Q: What does DD-RSH-CAM give for neutral Vac_{Sb} in BGaPSb [P3m1] (supercell of 36 atoms)?
A: The net spin moment of the cell is 1 μB and the largest spin moment on one atom is 0.196 μB.

Q: What does TPSS give for Zr substituting for Sc (site 2 of 2) in Sc2InAl2N5 [I4mm] (1 in 10) (remark: doubtful)?
A: The net spin moment of the cell is 0.333 μB and the largest spin moment on one atom is 0.051 μB.

Task: estimate the AM05 result for Hf_{Ca} in tetragonal CaO4W (25% Hf doping) (remark: doubtful: the moment doesn't fit the electron count, so bands are partly filled on this k-mesh).
Answer: net spin moment of the cell 0.889 μB and largest spin moment on one atom 0.669 μB

Q: What does LDA give for Sb substituting for Pb in NaPbIrH6 [F-43m] (1 in 4)?
A: The net spin moment of the cell is 0.926 μB and the largest spin moment on one atom is 0.371 μB.

Q: What does PBEsol give for Cu_{Li} (site 2 of 2) in Föppl-structure LiO (6.25% Cu doping) (remark: doubtful: the moment doesn't fit the electron count, so bands are partly filled on this k-mesh)?
A: The net spin moment of the cell is 1.232 μB and the largest spin moment on one atom is 0.188 μB.

Q: What does HSE12s give for neutral Vac_{O} (site 1 of 2) in Cr2O8SrY [I-4m2] (supercell of 36 atoms)?
A: The net spin moment of the cell is 5 μB and the largest spin moment on one atom is 1.674 μB.

Q: What does MGGAC give for Co_{Ti} in MgAgAs-type GePtTi (substituted fraction x = 1/8)?
A: The net spin moment of the cell is 4.993 μB and the largest spin moment on one atom is 2.519 μB.

Task: estimate the r2SCAN+D3(BJ)-ATM result for N_{O} (site 1 of 3) in La2O7Si2 [C2/m] (substituted fraction x = 1/21).
Answer: net spin moment of the cell 1 μB and largest spin moment on one atom 0.605 μB

Q: What does LDA give for Cl_{Se} (site 1 of 2) in BrCuSe2 [P21/c] (substituted fraction x = 1/16)?
A: The net spin moment of the cell is 0.950 μB and the largest spin moment on one atom is 0.141 μB.

Q: What does r2SCAN+D4 give for Bi_{Se} (site 2 of 2) in Cd4Se3Te [P-4m2] (substituted fraction x = 1/12) (remark: doubtful)?
A: The net spin moment of the cell is 0.333 μB and the largest spin moment on one atom is 0.114 μB.

Task: estimate the PBEsol result for Si_{Zn} in GeO3Zn [Pnma] (substituted fraction x = 1/8) (remark: doubtful: the moment doesn't fit the electron count, so bands are partly filled on this k-mesh).
Answer: net spin moment of the cell 0.667 μB and largest spin moment on one atom 0.167 μB

Task: estimate the PBEsol result for Li_{Al} (site 2 of 2) in rhombohedral Al4C3 [R-3m] (substituted fraction x = 1/16) (remark: doubtful).
Answer: net spin moment of the cell 0.405 μB and largest spin moment on one atom 0.084 μB

Q: What does SOGGA give for Cr_{In} in CuAu-type CuInS2 (substituted fraction x = 1/8)?
A: The net spin moment of the cell is 2.926 μB and the largest spin moment on one atom is 2.838 μB.

Q: What does r2SCAN give for neutral H_{i} in Cu2MnS4Zr [Fmm2] (supercell of 32 atoms)?
A: The net spin moment of the cell is 1 μB and the largest spin moment on one atom is 4.263 μB.

Task: estimate the PBEsol result for B_{S} in PdS4Zr2 [I41/amd] (substituted fraction x = 1/16) (remark: doubtful: the moment doesn't fit the electron count, so bands are partly filled on this k-mesh).
Answer: net spin moment of the cell 0.843 μB and largest spin moment on one atom 0.080 μB

Task: estimate the LDA result for Sc_{Sn} in O4Sn2Ti [P42/mbc] (substituted fraction x = 1/8) (remark: doubtful).
Answer: net spin moment of the cell 0.190 μB and largest spin moment on one atom 0.070 μB

Q: What does r2SCAN give for neutral Vac_{F} in F6SnSr [P312] (supercell of 24 atoms)?
A: The net spin moment of the cell is 1 μB.

Q: What does r2SCAN+D3(BJ)-ATM give for neutral Vac_{Na} (site 2 of 3) in F3MoNa3O3 [R3] (supercell of 30 atoms)?
A: The net spin moment of the cell is 1 μB and the largest spin moment on one atom is 0.169 μB.

Task: estimate the LDA+U result for Au substituting for Mn in KMnF3 [I4/mcm] (1 in 8).
Answer: net spin moment of the cell 4 μB and largest spin moment on one atom 4.177 μB

Task: estimate the PBEsol result for C_{P} (site 1 of 2) in Al5As2P2Sb [R3m] (substituted fraction x = 1/8) (remark: doubtful: the moment doesn't fit the electron count, so bands are partly filled on this k-mesh).
Answer: net spin moment of the cell 0.556 μB and largest spin moment on one atom 0.060 μB

Q: What does LDA give for a neutral O vacancy in H6Cu3NiO6Cl2 [R-3m] (36-atom cell) (remark: doubtful: the moment doesn't fit the electron count, so bands are partly filled on this k-mesh)?
A: The net spin moment of the cell is 3.16 μB and the largest spin moment on one atom is 1.401 μB.

Q: What does r2SCAN+rVV10 give for Cd substituting for Cu in CuSiO3 [Pmma] (1 in 8) (remark: not the ground state)?
A: The net spin moment of the cell is 7 μB and the largest spin moment on one atom is 0.727 μB.

Task: estimate the BLYP result for Te substituting for Br in NaIBr2 [P63/mmc] (1 in 16).
Answer: net spin moment of the cell 1 μB and largest spin moment on one atom 0.284 μB

Task: estimate the sX-LDA result for Ge_{P} in AlAsGaP [P3m1] (substituted fraction x = 1/9) (remark: doubtful).
Answer: net spin moment of the cell 1 μB